Computed values

SrCa5Ge2O2 in I4/mmm by HSE06 (remark: doubtful: the cell and its end members may not have kept one structure) => enthalpy of mixing ΔH_mix from the Pm-3m end members Ca3GeO and Sr3GeO 14.59 meV/atom